With r2SCAN+rVV10, we obtain for the etch step (*Si)2SiCl2 + Cl2(g) → (*Si)SiCl3 + *SiCl (Cl2 breaking the Si-Si back bond; once the site has reacted with 1 Cl2) on Si(111), with one Cl on each top Si atom (1.15 nm² cell) (remark: a ligand bridges two atoms, which the equation doesn't show; an adsorbed atom starts beneath the surface; includes the strain of a crowded layer; other bonds change too) a zero-point correction to the reaction energy (from the separated reactants to the product) of 0.01 eV.

Calculations on the etch step *TaOF2 + *F → TaOF3(g) (the Ta is an adatom, and takes F from the terrace) on Ta(110) with 0.8 F per nm² on its terrace (1.23 nm² cell) with r2SCAN+rVV10 yield a zero-point correction to the reaction energy (to the separated products) of -0.01 eV.

Calculations on the etch step (*N)3Si(NH2) + H2O(g) → (*N)2Si(NH2)(OH) + *NH (H2O breaking the Si-N back bond) on amorphous Si3N4 with NH2 and NH surface densities of 4.3 and 4.3 nm⁻² (Si center with Si-N distances of 1.73, 1.73, 1.79 and 1.79 Å before reaction, 1.79 Å bond cleaved, 1.16 nm² simulation cell) with r2SCAN+rVV10 (remark: its edge-sharing tetrahedra may be unusually reactive; one patch of a glass that a learned potential made; one site of one small amorphous model; the surface is metastable, as it has a lower form) yield a zero-point correction to the reaction energy (from the separated reactants to the product) of 0.13 eV.

Calculations on the reaction Ga-O + HF → Ga-F + H-O of one molecule with one Ga-O bond in amorphous phase of InGaZnO4 (one scissile bond (1.91 Å, chosen for a low TS), attacked Ga center bound to 5 O, leaving-group O to 2 Ga and 1 In at 104° and 105° to the scissile bond) with r2SCAN+rVV10 (remark: a learned potential made the glass; other bonds change too; the molecule falls apart with no barrier) yield a zero-point correction to the reaction energy (from the free gas and the empty glass) of 0.11 eV.

Calculations on the etch step *Mo + *I → MoI(g) (the Mo is an adatom, and takes I from the terrace) on Mo(110) whose terrace holds 0.9 I atoms per nm² (A = 1.12 nm² per surface cell) with r2SCAN+rVV10 (remark: the open-shell product is less sure) yield a zero-point correction to the reaction energy (to the separated products) of -0.04 eV.

Calculations on the reaction Ta-O + HF → Ta-F + H-O of one molecule with one Ta-O bond in amorphous phase of Ta2O5 (attack on Ta bonded to 6 O, cleaving one typical 2.07 Å bond to O that links 3 Ta, at 106° and 106° to that bond) with r2SCAN+rVV10 (remark: a learned potential made the glass; other bonds change too; the attacked bond doesn't fully break) yield a zero-point correction to the reaction energy (from the free gas and the empty glass) of 0.12 eV.

With r2SCAN+rVV10, we obtain for the reaction GeCl2(g) → GeCl2* (addition to dangling bonds; the Ge atom bridges the two sites) at neighbouring atoms of two dimers in one row (bare Ge and bare Ge) on bare Ge(001)-2×1 surface (lateral cell area of 2.56 nm²) a zero-point correction to the reaction energy (from the separated reactants to the product) of 0.04 eV.

With r2SCAN+rVV10, we obtain for the etch step (*O)SiF3 + HF(g) + H2O(g) → *OH + H2O(g) + SiF4(g) (HF breaking the last Si-O back bond, with H2O as the proton's relay; once the site has reacted with 2 HF) on amorphous SiO2 with a surface concentration of 1.4 free –OH sites/nm² (Si site, reactant r(Si-F) = 1.56, 1.57, 1.58 Å and r(Si-O) = 1.59 Å, rupture of the 1.59 Å bond, A_cell = 1.45 nm²) (remark: one patch of a glass that a learned potential made; one site of one small amorphous model; the surface is metastable, as it has a lower form) a zero-point correction to the reaction energy (from the separated reactants to the separated products) of 0.06 eV.

With r2SCAN+rVV10, we obtain for the reaction O-H* + AlMe3 → O-AlMe2* + CH4 (first ligand exchange) on hydroxylated (001) surface of anatase TiO2, bearing 4.7 terminal OH groups per square nanometre (lateral cell area of 1.28 nm²) (remark: other bonds change too) a zero-point correction to the reaction energy (from the separated reactants to the separated products) of 0.07 eV.

Calculations on the reaction Cl* + H* → HCl(g) (recombinative desorption) at two neighbouring rebonded atoms at a step's foot (Ge-Cl and Ge-H) on stepped Si(001)-(2×1) with rebonded SB steps, H-terminated except at the reaction site (lateral cell area of 4.73 nm²) with r2SCAN+rVV10 yield a zero-point correction to the reaction energy (to the separated products) of -0.06 eV.

With r2SCAN+rVV10, we obtain for the reaction Si-O + H2O → Si-OH + H-O of one molecule with one Si-O bond in amorphous phase of Si2N2O (attack at the Si of one SiO3N1 unit, 1.61 Å bond taken as typical, leaving O shared by 2 Si with a bridging angle of 122°) (remark: a learned potential made the glass; other bonds change too; the attacked bond doesn't fully break) a zero-point correction to the reaction energy (from the free gas and the empty glass) of 0.11 eV.

Calculations on the reaction Hf(NMe2)4 → Hf(NMe2)3* + NMe2* (dissociative adsorption) on bare m-HfO2(-111) (lateral cell area of 1.31 nm²) with r2SCAN+rVV10 (remark: other bonds change too) yield a zero-point correction to the reaction energy (from the separated reactants to the product) of -0.02 eV.